DFT results

## Ba<sub>2</sub>Cu<sub>2</sub>Cd<sub>2</sub>Te<sub>5</sub> (space group C2/m, monoclinic)
GAM results
theoretical band gap: 0.69 eV

## Ti3IrNi3Si5 (space group R3m)
PET-OMat-S (machine-learned potential) results
volume: 14.9 Å³ per atom